Formula; Symmetry; System; Method; Electron affinity χ [eV]
ordered AlP0.2As0.8(11-20) surface; No. 160; 8.0 Å thick film; HSEsol; 4.10